DFT results

Ru(0001), with a quarter layer of O in hcp hollows (2×2), C atom (bonded to 3 H and C) of intact adsorbed butanal, coverage 0.99 per nm² by r2SCAN+rVV10 → d(C–H) 1.09 Å, C–C bond length 1.52 Å, height h above the top non-H atom of the adsorbate-free slab 2.6 Å
dehydrated a-SiO₂ (strained, exposed Si sites, 1.4 free OH nm⁻²), C atom (bonded to 3 H and C) of intact adsorbed BuSH, θ = 0.69 nm⁻² by r2SCAN+rVV10 (remark: one small patch, and a learned potential made the glass; the surface is metastable, as it has a lower form) → d(C–H) 1.09 Å, C–C bond length 1.52 Å, height h above the top non-H atom of the adsorbate-free slab -0.1 Å
bare (0001) surface of α-Al₂O₃, C atom (in C4H12NSi; bonded to 3 H and Si; one of 2 alike) of reacted SiMe2(NMe2)2 (split into C4H12NSi (on Al and O) and C2H6N (on Al)), θ = 0.73 nm⁻² by r2SCAN+rVV10 (remark: other products may be lower) → d(C–H) 1.09 Å, d(C–Si) 1.86 Å, height h above the top non-H atom of the adsorbate-free slab 3.1 Å
hydroxylated m-HfO₂(-111) with 2.3 terminal OH, 2.3 bridging OH and 2.3 H₂O per nm², C atom (in C2H3O2; bonded to 3 H and C) of reacted acetic acid (split into C2H3O2 (on Hf) and H (on O)), θ = 0.76 nm⁻² by r2SCAN+rVV10 (remark: other products may be lower) → d(C–H) 1.09 Å, C–C bond length 1.50 Å, height h above the top non-H atom of the adsorbate-free slab 2.4 Å
bare (110) face of RuAl, C atom (in C12H13Ru; bonded to H, 2 C and Ru, and to Ru of the surface) of reacted (benzene)(1,3-cyclohexadiene)ruthenium (split into C12H13Ru (on Al and Ru) and H (on Ru)), θ = 1.00 nm⁻² by r2SCAN+rVV10 (remark: other products may be lower) → d(C–H) 1.19 Å, shortest C-C bond distance 1.42 Å, upper end of the C–C bond-length range 1.45 Å, d(C–Ru) 2.09 Å, C(adsorbate)-Ru(surface) bond distance 2.20 Å, height h above the top non-H atom of the adsorbate-free slab 2.2 Å
pristine iridium (111) substrate, C atom (in C5H5; bonded to H and 2 C, and to Ir of the surface; C-C 1.43 to 1.49 Å, C-surface Ir 2.18 Å; one of 4 alike) of the adsorbed product of the step RuCp2 → Ru(C5H5)* + C5H5*, θ = 0.98 nm⁻² by r2SCAN+rVV10 (remark: the product may have lower forms) → d(C–H) 1.08 Å, height h above the top non-H atom of the adsorbate-free slab 2.2 Å
pristine molybdenum (110) substrate, C atom (in C5H4; bonded to H and 2 C, and to Mo of the surface; one of 2 alike) of the adsorbed product of the step C5H5* → C5H4* + H* (earlier: Cp is adsorbed alone), θ = 0.89 nm⁻² by r2SCAN+rVV10 (remark: the product may have lower forms) → d(C–H) 1.08 Å, shortest C-C bond distance 1.42 Å, upper end of the C–C bond-length range 1.44 Å, C(adsorbate)-Mo(surface) bond distance 2.31 Å, height h above the top non-H atom of the adsorbate-free slab 2.5 Å
gaseous (hexafluoroacetylacetonato)(vinyltrimethylsilane)copper (Cu(hfac)(vtms)), C atom (bonded to 2 H, C and Cu), isolated gas-phase molecule by r2SCAN+rVV10 → d(C–H) 1.09 Å, C–C bond length 1.40 Å, d(C–Cu) 1.96 Å
bare, unpassivated amorphous InGaZnO₄, C atom (bonded to 2 H, C and In, and to Zn of the surface) of intact adsorbed InEt3, θ = 0.86 nm⁻² by r2SCAN+rVV10 (remark: one small patch, and a learned potential made the glass; at best metastable, as a reacted form is lower) → d(C–H) 1.10 Å, C–C bond length 1.52 Å, d(C–In) 2.31 Å, C(adsorbate)-Zn(surface) bond distance 2.28 Å, height h above the top non-H atom of the adsorbate-free slab 0.6 Å
bare W(110), C atom (in CH3S; bonded to 3 H and S) of reacted MeSH (split into CH3S (on W) and H (on W)), coverage 0.88 per nm² by r2SCAN+rVV10 (remark: other products may be lower) → d(C–H) 1.09 Å, d(C–S) 1.83 Å, height h above the top non-H atom of the adsorbate-free slab 3.6 Å
gaseous tris(diethylamido)aluminium (Al(NEt2)3), C atom (bonded to 3 H and C; one of 6 alike), isolated gas-phase molecule by r2SCAN+rVV10 → d(C–H) 1.09 Å, C–C bond length 1.53 Å
clean (-111)-oriented monoclinic ZrO₂ surface, C atom (in C3H8N; bonded to 3 H and N) of the adsorbed product of the step Hf(NEtMe)4 → Hf(NEtMe)3* + NEtMe*, θ = 0.75 nm⁻² by r2SCAN+rVV10 (remark: the product may have lower forms) → d(C–H) 1.10 Å, d(C–N) 1.45 Å, height h above the top non-H atom of the adsorbate-free slab 1.8 Å